Simulation summary

crystal; space group; functional; largest squared electromechanical coupling factor for thickness-shear vibration [%]; largest effective transverse piezoelectric coefficient of a clamped film [C m⁻²]; largest energy harvesting figure of merit e31,f²/ε [GPa]
MgHgSi2As4; I-4; r²SCAN; 0.4; 0.20; 0.3
CdGa4P4S; R3m; r²SCAN; 0.0; 0.06; 0